First-principles data

O-deficient site (V_O) with 2 H added, close to the a-SiO$_{2}$/a-InGaZnO$_{4}$ interface, within non-crystalline SiO$_{2}$, 1.6 Å from interface no. 1 by TASK (remark: one site in one model; one charge is only metastable; includes a wider rearrangement of the stack; its depth differs with its charge; the same calculation in HSE06 missed its lab check) => (+2/+1) charge transition level above the VBM of amorphous InGaZnO$_{4}$ 5.62 eV, (+2/0) charge transition level above the VBM of amorphous InGaZnO$_{4}$ 2.52 eV
VSi2 (space group P6222), free-standing 0.84 nm thick (0001) film, 4 atomic layers by r²SCAN (remark: magnetic here, unlike the bulk, perhaps spuriously) => maximum magnetic moment per atomic site 1.39 μB, min. on-site moment μ$_{min}$ (negative if antiparallel to μ$_{max}$) -0.02 μB, net magnetic moment per 12-atom cell (sum of atomic moments) 3.04 μB
Cu (space group #225), freestanding 1.86 nm thick membrane with (111) surface orientation, made, 9 atomic planes, ordered array of 9 O adatoms per nm² on the upper surface, at 300 K, current flow in the [1-21] direction by PBEsol on rescaled r2SCAN geometries (remark: not checked against measurements; functionals differ widely on its moments) => ballistic-limit G/W 21.5 G₀/nm, specific ballistic conductance G$_{b}$/A 0.901 ×10¹⁵ S/m², conductance per unit cross section relative to bulk in the ballistic limit 0.792, conductivity normalised by its bulk value at the same constant τ 0.587, ballistic conductance relative to the clean film along the same crystal direction 0.811
Al(Me-amd)I2 adsorbed on Al-terminated θ-CuAl2(001), Me-amd: N,N'-dimethylacetamidinate by rev-vdW-DF2 (remark: this method missed its lab check) => adsorbate binding energy (negative = attractive) -2.11 eV, E$_{f}$ [Al(s)/CH$_{4}$(g)/NH$_{3}$(g)/HI(g)/H$_{2}$(g) references] -0.92 eV
[Si(OH)$_{4}$](aq) + C$_{3}$H$_{4}$O$_{4}$ ⇌ [Si(C$_{3}$H$_{3}$O$_{4}$)(OH)$_{3}$(H$_{2}$O)](aq), ligand, in any protonation state: malonate by PBE0-D3(BJ)/SMD//B3LYP-D4 with 12 explicit outer waters (remark: not checked against measurements, and ωB97M-V/SMD's mean absolute error on binding constants is 1.8 log units) => common logarithm of the reaction equilibrium constant at 25 °C -7.9
Ni(tmeda)Cl$_{2}$/purge/Si$_{2}$H$_{6}$/purge thermal ALD process for NiSi$_{2}$ on NiSi$_{2}$(111) (Si termination), doses: 10 Pa for 2 s then 100 Pa for 10 s, with 5 s purges, tmeda: tetramethylethylenediamine by a mean-field microkinetic model on r2SCAN+rVV10//rev-vdW-DF2 (worse than guessing on published processes) (remark: this model missed its lab check; growth from the precursor alone may be false; the model has no sink for the precursor's carbon, so any that stays limits growth; no sign that the precursor is stable; some by-products' volatility is assumed; the precursor may be bound too weakly, as this method favours another spin; saturation is unsure, as dense layers rebuild the surface; a dose's limit may be the assumed depth at some temperatures) => atomic layer deposition window, upper temperature (scanned 50–400 °C) 400 °C
gaseous PtMe2(cod), name: (1,5-cyclooctadiene)dimethylplatinum by binary-encounter-Bethe (BEB) theory on Hartree-Fock orbitals with an ωB97M-V threshold (remark: not checked against measurements; Hartree-Fock's electronic state may differ from DFT's) => total electron-impact ionization cross section at the peak 31.1 Å², energy of the electron-impact ionisation cross-section maximum 75 eV
In-Zn-O in the amorphous phase (In:Zn at. ratio 1:3), Zn atom (neighbours O at 1.95, 1.99, 2.03 and 2.11 Å; nearest metal Zn at 2.89 Å; 2.04 Å from the defect) at an O vacancy (charge +2; the missing O was bonded to 1 In and 4 Zn; nearest metals Zn at 2.0 Å, Zn at 2.0 Å, In at 2.3 Å, Zn at 2.8 Å and Zn at 2.9 Å) by LAK ΔSCF on r2SCAN geometries (remark: not checked against measurements; a learned potential made the glass; without the cell's charged background, about 0.2 eV higher per unit of positive charge) => Zn 2p chemical shift in binding energy, referenced to the average of all Zn sites in the defect-free film 0.59 eV
amorphous InGaZnO$_{4}$ quenched at 3 K/ps, O atom (neighbours Ga at 1.82 Å (which has 4 O), Zn at 1.89 Å (3 O), In at 2.23 Å (6 O); 2.67 Å from the defect) at an O vacancy (charge 0; the missing O was bonded to 1 Ga and 2 Zn; nearest metals Zn at 1.5 Å, Ga at 1.7 Å, Zn at 1.9 Å, Zn at 3.2 Å and Zn at 3.5 Å), broadened by 1 eV, energy scale aligned to the experimental peak of ZnO by r2SCAN with a full core hole (remark: not checked against measurements; a learned potential made the glass) => absolute height of the 1st of 4 peaks in the oxygen K-edge absorption spectrum 1.15 Mb, X-ray absorption cross-section σ at the 2nd of 4 O K-edge peaks 0.60 Mb, photoabsorption cross-section σ at the 3rd of 4 O K-edge peaks 0.55 Mb, photoabsorption cross-section σ at O K-edge peak 4 of 4 0.45 Mb
cuprite (Cu$_{2}$O), zinc interstitial by r2SCAN with HSE06 band edges (remark: a lower state may be missing; the guest may have taken a host atom's site; a further charge may be stable) => most positive stable charge state 2 e
beta′-AgZn, Fuchs–Sondheimer p = 0, no grain-boundary scattering, averaged over orientations by r2SCAN with spin–orbit coupling + a Boltzmann size-effect model (remark: not checked against measurements; its bulk resistivity comes from a calculation that missed its lab check) => thin-film resistivity at 295 K and 5 nm thickness 13.0 μΩ-cm, thin-film resistivity at 295 K and 10 nm thickness 9.36 μΩ-cm, thin-film resistivity at 295 K and 20 nm thickness 7.38 μΩ-cm, thin-film resistivity at 295 K and 50 nm thickness 6.17 μΩ-cm
beta-Ga$_{2}$O$_{3}$ (C2/m) containing 3.2×10²¹ lanthanum atoms per cubic centimeter in place of 8.33% of its gallium atoms, periodic supercell, dopant charge state q = 0, site next to 6 O, undoped r2SCAN cell parameters, SOC not included by TASK on r2SCAN geometries (remark: not checked against measurements) => mean energy of the La f level in the conduction band (above the valence band edge) 7.73 eV, bottom of the La f level in the conduction band (above the valence band edge) 7.04 eV, top of the La f level in the conduction band (above the valence band edge) 8.8 eV, filling of the La f level in the conduction band 0.0 %, share on La of the La f level in the conduction band 77 %